Calculated properties

At the ωB97M-V//r2SCAN+rVV10 level, ZnEt2 adsorbed on bare In0.5Ga0.5As(110) (molecular adsorbate, areal density 0.51 nm⁻²) (remark: the same calculation in r2SCAN+rVV10 missed its lab check; the alloy is an ordered stand-in) shows a ΔE_ads (negative means binding) of -1.15 eV.
According to r2SCAN+rVV10, Hf(OtBu)4 adsorbed on bare Mo(110) (molecular adsorbate, areal density 0.65 nm⁻²) (remark: this method missed its lab check) has a ΔE_ads (negative means binding) of -3.23 eV.
According to RPBE-D3//r2SCAN+rVV10, hexafluorobutadiene adsorbed on 4H-SiC(0001), with one OH on each top Si atom (molecular adsorbate, areal density 1.02 nm⁻²) (remark: not checked against measurements; an idealized termination) has a ΔE_ads (negative means binding) of -0.30 eV.
At the r2SCAN+rVV10 level, AlMe2Cl adsorbed on amorphous HfO2 with 6.7 OH per nm² (molecular adsorbate, areal density 0.84 nm⁻²) (remark: not checked against measurements; one small patch, and a learned potential made the glass; counts from the monomer, though the vapour can be largely dimers) shows a ΔE_ads (negative means binding) of -2.18 eV.
According to CCSD(T)-corrected RPA+rSE//r2SCAN+rVV10, EtSH adsorbed on α-cristobalite SiO2(101) with 4.9 Si-CH3 per nm² (coverage 0.61 per nm², intact) (remark: not checked against measurements) has a ΔE_ads (negative means binding) of -0.30 eV.
According to rev-vdW-DF2//r2SCAN+rVV10, atomic Cl adsorbed on hydroxylated monoclinic ZrO2(-111), with 2.3 terminal OH, 2.3 bridging OH and 2.3 H2O per nm² (coverage 0.75 per nm²) (remark: not checked against measurements) has a ΔE_ads (negative means binding) of -1.34 eV and an adsorption energy E_ads, with ½ E(Cl2) as the adsorbate reference of 0.07 eV.
At the r2SCAN+rVV10 level, trifluoroacetylacetone (enol) adsorbed on Si(100)-(2×1), with one Cl on each dimer atom (molecular adsorbate, areal density 0.85 nm⁻²) (remark: not checked against measurements) shows a ΔE_ads (negative means binding) of -0.41 eV.
According to RPBE-D3//r2SCAN+rVV10, SiMe3Cl adsorbed on hydroxylated α-Al2O3(0001), with 15.3 bridging OH per nm² (molecular adsorbate, areal density 0.73 nm⁻²) (remark: not checked against measurements) has a ΔE_ads (negative means binding) of -0.59 eV.
According to RPA@PBEsol//r2SCAN+rVV10, EtSH adsorbed on bare β-Si3N4(0001) (molecular adsorbate, areal density 0.67 nm⁻²) (remark: not checked against measurements; the surface is metastable, as it has a lower form; at best metastable, as a reacted form is lower in r2SCAN+rVV10) has a ΔE_ads (negative means binding) of -1.72 eV.
At the vdW-DF2 level, the AlCl3 adsorption complex on clean Cu(100) (molecular adsorbate, areal density 0.99 nm⁻²) (remark: the same calculation in r2SCAN+rVV10 missed its lab check; counts from the monomer, though the vapour can be largely dimers) shows a ΔE_ads (negative means binding) of -0.84 eV.
According to r2SCAN+rVV10, H2S adsorbed on Ge(111), with one H on each top Ge atom (coverage 0.80 per nm², intact) (remark: not checked against measurements) has a ΔE_ads (negative means binding) of -0.12 eV.
According to r2SCAN+rVV10//rev-vdW-DF2, CH3NHCHCH2 adsorbed on Co/Si-terminated CoSi(100) (remark: the same calculation in rev-vdW-DF2 missed its lab check; the slab's lower magnetic state isn't used) has a binding energy to the surface (negative if bound) of -2.03 eV and a formation energy E_f with respect to gaseous CH4, NH3 and H2 of 2.03 eV.
At the r2SCAN+rVV10 level, Hf(NEt2)4 adsorbed on Ru(0001), with a full layer of H in fcc hollows (coverage 0.63 per nm², intact) (remark: not checked against measurements; at best metastable, as a reacted form is lower in r2SCAN+rVV10) shows a ΔE_ads (negative means binding) of -1.33 eV.